DFT results

Calculations on the elementary step HCOOH* → COOH* + H* on CH2CHCH2-covered Ru(0001) with 2.9 preadsorbed CH2CHCH2 per nm² (1.02 nm² of surface per periodic cell) with rev-vdW-DF2 (remark: this method missed its lab check on clean surfaces' barriers) yield an activation energy from the adsorbed reactant of 0.30 eV, an Ea,rev (from separately adsorbed products) of 1.10 eV and a difference in gas-referenced transition-state energy between the covered and clean surfaces (covered − clean) of 0.12 eV. With r2SCAN+rVV10//rev-vdW-DF2, we obtain for the EtCpH-forming step cyclo[C(CH2CH3)CH2CH2CHCH]* → EtCpH* + H* on Rh (100) (EtCpH: 1-ethylcyclopentadiene) (remark: the same calculation in rev-vdW-DF2 missed its lab check) an activation energy from the adsorbed reactant of 0.09 eV. Calculations on the reaction Ru(acac)2(CO)2* → Ru(acac)2(CO)* + CO* on Al-terminated RuAl(100) precovered with 11.2 H per nm² (1.61 nm² cell, acac: acetylacetonate) with r2SCAN+rVV10//rev-vdW-DF2 (remark: the same calculation in rev-vdW-DF2 missed its lab check on clean surfaces' barriers) yield an activation energy from the adsorbed reactant of 1.19 eV. Calculations on the elementary step MoF6* → MoF5* + F* on CH3-covered Mo(321) with 5.4 preadsorbed CH3 per nm² (1.11 nm² of surface per periodic cell) with r2SCAN+rVV10//rev-vdW-DF2 (remark: the same calculation in rev-vdW-DF2 missed its lab check on clean surfaces' barriers; it may split as it lands; further bonds break past the saddle) yield an activation energy from the adsorbed reactant of 0.00 eV. Calculations on decomposition of adsorbed CC(CF3)O to adsorbed CF3CO and adsorbed atomic carbon on the Ir(100) surface with RPBE//rev-vdW-DF2 yield an activation energy from the adsorbed reactant of 0.83 eV.